PBEsol+DMFT predicts that LaRhNiP2 in No. 119 has a largest lasting moment of a d shell in the paramagnet of 0.113 μB, a largest instantaneous moment of a d shell of 1.167 μB and a mass enhancement of the quasiparticles of 1.201. BLYP+D3(BJ) gives zincblende ZnS in No. 216 (+2.25% [110]/[001] shear strain) an energy relative to the unstrained cell of 1.474 meV/atom and a shear stress of 1.077 GPa. DFT (PBEsol) gives SrHg2Si2 in No. 139 a formation energy of -0.15 eV per atom. SevenNet-0 (machine-learned potential) gives Heusler Co2FeIn in No. 225 (remark: without LO-TO splitting) a highest zone-center phonon of 214 cm⁻¹.